At the r2SCAN meta-GGA level, Si self-diffusion along the Σ11 (113)[1-10] symmetric tilt grain boundary in diamond-cubic Si (charge 0) (remark: not checked against measurements; not relaxed in its magnetic state) shows a vacancy formation energy of Si of 3.26 eV.
At the r2SCAN meta-GGA level, magnesium incorporated on the titanium sublattice in tetragonal AlN₂Ti (space group #141) (an ordered alloy) shows a QTAIM atomic charge q(Mg) of 1.72 e, an atomic magnetic moment of magnesium of 0 Bohr magnetons, an Ω_rel of 0.4 Å^3 and a d_min(Mg-N) of 2.10 Å.
According to PBEsol on HSE06 geometries, chromium incorporated on the lanthanum sublattice in hexagonal La₂O₃ (charge 0, spin 3/2, about Cs symmetry, nucleus: O with 1 Cr at 1.86 Å and 3 La at 2.37 to 2.39 Å, 1.86 Å from the atom with the most spin) has a ¹⁷O hyperfine coupling (Axx + Ayy + Azz)/3 of 1.32 MHz, a uniaxial hyperfine constant b of the oxygen-17 nucleus (A∥ = a + 2b) of 3.71 MHz, a ¹⁷O quadrupolar coupling constant CQ of -3.52 MHz and a ∫(ρ↑ − ρ↓) dV over the atom's Voronoi cell of 0.054 electrons.
According to r2SCAN+rVV10, one N2 molecule in glassy Y₂Si₂O₇ (remark: not checked against measurements; a learned potential made the glass; in some cells a lower path may be missing) has a median permeation barrier over 5 cells (highest point on the lowest-barrier path through the glass, relative to the free gas) of 3.22 eV, a zero-point-corrected permeation barrier (maximum along the most favorable pathway through the glass, referenced to the isolated gas-phase species, median of 5 simulation cells) of 3.29 eV, a median diffusion barrier over 5 cells (highest point on the lowest-barrier path through the glass, relative to the lowest-energy site) of 2.74 eV and a median ZPE-corrected diffusion barrier over 5 cells, from the most stable site to the highest point of the easiest path through the amorphous network of 2.74 eV.